* Zr2CN (R-3m): time-dependent r2SCAN main peak of electron energy loss by TDDFT 21.7 eV
* face-centered cubic metallic rhodium: time-dependent r2SCAN main peak of electron energy loss by TDDFT 33.8 eV
* magnesium metaniobate (Pbcn): time-dependent r2SCAN main peak of electron energy loss by TDDFT 25.2 eV
* cubic In5AgS8: time-dependent r2SCAN main peak of electron energy loss by TDDFT 16.5 eV
* lithium ruthenate (C2/m): time-dependent r2SCAN main peak of electron energy loss by TDDFT 24.7 eV
* RuNbO4 (I41md): time-dependent r2SCAN main peak of electron energy loss by TDDFT 27.5 eV
* hexagonal SnFe3: time-dependent r2SCAN main peak of electron energy loss by TDDFT 18.7 eV
* Mo2Ca3O7 (Cmc2_1): time-dependent r2SCAN main peak of electron energy loss by TDDFT 36.8 eV
* Hf4C3N (R-3m): time-dependent r2SCAN main peak of electron energy loss by TDDFT 22.4 eV
* RuBi12O20 (I23): time-dependent r2SCAN main peak of electron energy loss by TDDFT 19.3 eV
* AlB2-type scandium diboride (P6/mmm): time-dependent r2SCAN main peak of electron energy loss by TDDFT 20.9 eV
* full-Heusler CrRu2Ge: time-dependent r2SCAN main peak of electron energy loss by TDDFT 25.8 eV
* TcK2Br6 (Fm-3m): time-dependent r2SCAN main peak of electron energy loss by TDDFT 22.2 eV
* NbHfC2 (R-3m): time-dependent r2SCAN main peak of electron energy loss by TDDFT 23.4 eV
* RuNa3H7 (P4_2/mnm): time-dependent r2SCAN main peak of electron energy loss by TDDFT 15.4 eV
* antiperovskite AuCa3N: time-dependent r2SCAN main peak of electron energy loss by TDDFT 11.9 eV
* Ru4U3P4 (Immm): time-dependent r2SCAN main peak of electron energy loss by TDDFT 26.4 eV
* Heusler TiCo2Si: time-dependent r2SCAN main peak of electron energy loss by TDDFT 21.3 eV
* Al6AgLa (P4/mmm): time-dependent r2SCAN main peak of electron energy loss by TDDFT 14.1 eV
* platinum (Fm-3m): time-dependent r2SCAN main peak of electron energy loss by TDDFT 34.2 eV
* Mn3Fe3P4O16 (P-1): time-dependent r2SCAN main peak of electron energy loss by TDDFT 24.4 eV
* Y5BS4 (I4/m): time-dependent LDA main peak of electron energy loss by TDDFT 17.8 eV
* FeBaF4 (Cmc2_1): time-dependent r2SCAN main peak of electron energy loss by TDDFT 27.1 eV
* Ti2CN (R-3m): time-dependent r2SCAN main peak of electron energy loss by TDDFT 24.5 eV